Simulation summary

OH/H-terminated GaAs(110) (one OH on each surface Ga, one H on each surface As), band of the antisymmetric C-H stretch of CH3 bonded to Si (6 modes per cell) at the reacting site after the step O-H* + SiMe3(NMe2) → O-SiMe3* + HNMe2, computational cell 1.4 nm² in area by DFT-PBEsol (remark: the product may have lower forms) => mean length of the stretching bonds 1.104 Å